Simulation summary

SevenNet-0 (machine-learned potential) gives hexagonal Co$_{3}$Cu in P$\bar{6}$m2 a heat of formation of 0.07 eV per atom.
SevenNet-0 (machine-learned potential) predicts that Pb2TiZrO6 in Pmm2 has a heat of formation of -2.40 eV per atom.
RPBE predicts that trigonal ordered Mg$_{0.5}$Hg$_{0.5}$O in P3m1 has a heat of formation of -1.17 eV per atom.
PET-OMat-S (machine-learned potential) predicts that monoclinic In$_{2}$GaSbAs$_{2}$ in Cm has a heat of formation of -0.19 eV per atom.